DFT results

| Compound | Space group | System | Method | Result |
|---|---|---|---|---|
| TiMoGe2Si2 | F222 | - | hybrid DFT (HSE06) | lowest optical phonon at the zone centre (negative if imaginary) 128.7 cm⁻¹ |
| ordered Sc0.5Al0.5N | C2/m | keeping the GaAlN2 lattice | DFT (PBEsol) | lowest optical phonon at the zone centre (negative if imaginary) 275.6 cm⁻¹; mean electronic relative permittivity 8.267; long-wavelength refractive index (mean over directions) 2.875 |